* monoclinic Cu11Rh (C2/m): HSE06 hybrid DFT calculated E_gap 0.00 eV
* hexagonal InAl5Ag12 (P-62m): HSE06 hybrid DFT atomic volume 17.2 Å³ per atom